Calculated properties

Crystal & Case & Theory & Remark & Result \\
\hline
FeSi-type RuSi & Sn-for-Si substitution & hybrid DFT (HSE06) & this charge state isn't settled & shortest Sn–Ru bond length, q = -2 2.54 Å; displacement of Sn from the lattice site in charge state -2 0.01 Å \\
the reaction Al(CH3)3Cl* + WOCl3* → Al(CH3)2Cl* + WO(CH3)Cl3* on W(110) & - & RPBE//rev-vdW-DF2 & a bond is so stretched that an adsorbate may be little more than its pieces; the barrier may be far too high, as the path may not begin at the reactant's lowest pose; only an estimate, as no saddle converged; further bonds break past the saddle & transition-state energy relative to the separately adsorbed reactants 2.98 eV \\